Formula & Method & Remark & Result \\
\hline
Fe$_{0.7}$Co$_{0.15}$B$_{0.1}$Si$_{0.05}$ glass & r2SCAN meta-GGA & a learned potential made the glass & density ρ 7.487 g/cm³; mean coordination number 12.3; mean bond distance 2.517 angstrom; ΔE$_{f}$ 0.0269 eV atom⁻¹ \\
Se$_{0.72}$P$_{0.15}$Te$_{0.13}$ glass & r2SCAN+rVV10 & a learned potential made the glass & density ρ 4.238 g/cm³; modulus of elasticity 14.1 GPa; mean coordination number 2.19; mean bond distance 2.388 angstrom; ΔE$_{f}$ 0.0699 eV atom⁻¹ \\